First-principles data

Calculations on Al$_{3}$Ir$_{2}$ in I4/mmm with r2SCAN yield a spin polarization P of the electric current (P < 0 for minority spin) of 0.00 %, a minimum plasma frequency over all directions of 1.29 eV, a largest principal plasma frequency of 3.84 eV, a resistivity scaling figure of merit ρ$_{0}$ × λ of 21.7 10⁻¹⁶ Ω m², a (ρλ)_min (best transport axis) of 15.4 10⁻¹⁶ Ω m² and a resistivity scaling figure of merit ρ$_{0}$ × λ (worst axis) of 118.6 10⁻¹⁶ Ω m².
With HSE06+D3, we obtain for NdTlO$_{3}$ in R$\bar{3}$ (remark: 4f moments left out) a net magnetization of 0.00 μ_B/atom.
Calculations on MgP$_{4}$Te in Pmn2$_{1}$ with r2SCAN+rVV10 yield a D$_{calc}$ of 3.37 g/cc, an E$_{hull}$ (compound itself excluded from the hull) of 62 meV/atom and a cohesive energy of 3.37 eV atom⁻¹.
With r2SCAN+rVV10, we obtain for CdGe$_{6}$Te$_{7}$ in R3m a modulus of rigidity (G) of 19 GPa and a modulus of elasticity in tension of 49 GPa.
With r2SCAN+rVV10, we obtain for In3Se4 in R-3m (wavelength: 633, thickness: 10) a CIELAB yellow-blue coordinate b* of -8, a chroma C* of 8, a flat-surface solar absorptance of 62 %, a daylight transmittance at a film thickness of 10 nm of 60 %, a spectral bandwidth of optical hyperbolicity of 0.81 eV and a polarization contrast in reflectance at 633 nm of 5 points.
With r2SCAN, we obtain for the beta-germanium nitride (11$\bar{2}$0) surface an ionization potential (IP) of 5.44 eV.
Calculations on Sc6AsSe5 in C2/m with r2SCAN yield a ΔH$_{f}$ of -1.80 eV atom⁻¹.
With r2SCAN, at 300 K with vibrations, we obtain for NiNb$_{2}$ in Fmmm a r2SCAN volume at 300 K including vibrational effects of 15.51 Å³ per atom.
Calculations on WUO$_{6}$ in R$\bar{3}$ with r2SCAN+U yield a total (electronic + ionic) dielectric constant of 153.3.
Calculations on ordered Sn$_{0.5}$Si$_{0.5}$O$_{2}$ in Cmcm with r2SCAN yield a net magnetization of 0.00 μ_B/atom.
Calculations on Sn$_{5}$CuCo$_{4}$Nb$_{3}$Zr$_{2}$ in I$\bar{4}$m2 with r2SCAN yield a modulus of rigidity (G) of 81 GPa and a modulus of elasticity in tension of 205 GPa.
Calculations on Zn$_{8}$BeAs$_{6}$ in Cmm2 with r2SCAN yield a net magnetization of 0.00 μ_B/atom.
With r2SCAN's bands fitted to HSE06's (with spin-orbit coupling), we obtain for Cu2HgSiTe4 in I-42m (temperature: 600, bands: hse06, carriers: electrons, doping: 19) a HSE06 band gap of the underlying bands, including spin–orbit coupling of 0.76 eV.
With r2SCAN, we obtain for the α-thorium disilicide (107) surface a workfunction of 3.72 eV.
With r2SCAN+rVV10, we obtain for InAlTe5 in Cmc21 a D$_{calc}$ of 5.37 g/cc and a cohesive energy of 3.02 eV atom⁻¹.
With r2SCAN, for the best-conducting or the mean polarisation, we obtain for KTe2 in Immm a lowest plasmon energy (best-conducting or mean polarization) of 4.36 eV.
With r2SCAN, we obtain for CaNaCsI$_{3}$Br in Pnma (temperature: 300) a κ$_{L}$ along c at 300 K (r2SCAN-BTE) of 0.19 W m⁻¹ K⁻¹.
With r2SCAN, we obtain for the BeSi$_{2}$S (11$\bar{2}$0) surface in R3m an ionization potential (IP) of 5.14 eV.
With r2SCAN, we obtain for PtW$_{5}$C$_{4}$ in P$\bar{6}$m2 a volume per atom of 11.5 Å³ per atom.
With r2SCAN+U, we obtain for Cu$_{2}$TlCsO$_{2}$ in P$\bar{4}$m2 a volume per atom of 22.3 Å³ per atom.
With r2SCAN, we obtain for the VB$_{3}$ (01$\bar{1}$2) surface in R$\bar{3}$m a γ$_{surf}$ of 2.63 J/m2.
Calculations on the cubic lanthanum oxide (110) surface in Ia$\bar{3}$ with r2SCAN yield a γ$_{surf}$ of 0.92 J/m2.
With r2SCAN, we obtain for the La$_{2}$SrO$_{4}$ (100) surface in Pnma a γ$_{surf}$ of 0.83 J/m2.
With r2SCAN, we obtain for Sn$_{3}$ZrO$_{8}$ in P2/m a volume per atom of 12.3 Å³ per atom.